Computed values

DFT (PBEsol) gives the Mn_Co defect in CoSi2 (#225) (remark: not checked against measurements) a ΔE_f relative to the most stable Mn site (Co-rich limit set by E_f = 0 for a native defect) of 1.33 eV, a ΔE_f relative to the most stable Mn site (Si-rich limit set by E_f = 0 for a native defect) of 0.47 eV and a formation energy above that of the most favorable Mn site, for chemical potentials at the middle of their allowed range of 0.90 eV.
r2SCAN meta-GGA predicts that the Mn_Mo defect in MoSi2 (#139) (remark: not checked against measurements; it's magnetic in only some functionals) has a ΔE_f relative to the most stable Mn site (Mo-rich limit set by E_f = 0 for a native defect) of 3.60 eV, a ΔE_f relative to the most stable Mn site (Si-rich limit set by E_f = 0 for a native defect) of 0.00 eV and a formation energy above that of the most favorable Mn site, for chemical potentials at the middle of their allowed range of 0.00 eV.